Calculated properties

Y₂Ca₉O₁₂(001) slab (#63)
functional: DFT-r2SCAN
surface energy σ: 1.0 J m-2

silicon carbide(112̄0) slab (#160)
functional: DFT-r2SCAN
surface energy σ: 3.0 J m-2
measured: SiC (hexagonal, P63mc): mean surface energy = 3 J/m²

SnPb₄Au₂Pt₄Zr₄Mg(301) slab (#82)
functional: r2SCAN+rVV10
remark: may be polar
surface energy σ: 1.5 J m-2

CsTaWN4 (P63), (0001) surface
functional: r2SCAN+rVV10
remark: may be polar
surface energy σ: 1.6 J m-2

CaThPd6B (R3m), (11-20) surface
functional: DFT-r2SCAN
surface energy σ: 1.4 J m-2

Ga5Al3GeO14 (C2/m), (001) surface
functional: DFT-r2SCAN
surface energy σ: 1.5 J m-2

Pd₂RhCa₃Li₃(0001) slab (#189)
functional: r2SCAN+rVV10
surface energy σ: 0.9 J m-2

Be3GePN5 (C2), (21-1) surface
functional: DFT-r2SCAN
remark: may be polar
surface energy σ: 2.5 J m-2

dimolybdenum nitride(202̄1) slab (#194)
functional: DFT-r2SCAN
remark: perhaps lowered by a distortion
surface energy σ: 2.7 J m-2

Co₈Fe₃Si₅(111) slab (#221)
functional: DFT-r2SCAN
surface energy σ: 2.5 J m-2

Zr9Mo4O3 (P63/mmc), (10-11) surface
functional: DFT-r2SCAN
surface energy σ: 2.1 J m-2

In₂BeBa₂Se₆(010) slab (#9)
functional: r2SCAN+rVV10
surface energy σ: 0.5 J m-2